Calculated properties

Task: estimate the DD-PBE0 on HSE06 geometries result for Mg on Al's site next to Zn on Al's site in wurtzite AlN (P63mc) (charge 0, spin 1, about Cs symmetry, nucleus: Al with 4 N at 1.88 to 1.93 Å, 4.94 Å from the atom with the most spin) (remark: the isotropic part lacks core polarization).
Answer: isotropic ²⁷Al HFCC -10.0 MHz and ²⁷Al dipolar hyperfine coupling b (A∥ = a_iso + 2b) 0.66 MHz

Q: What does HSE06 at r2SCAN's lattice give for Be on Al's site next to a vacancy of As in zinc-blende AlAs (F-43m) (charge +2, C3v symmetry, local vibrational mode: the highest of 2 found about its light atoms, 2-fold degenerate)?
A: The harmonic vibrational frequency (64-site supercell, single k-point) is 566 cm^-1.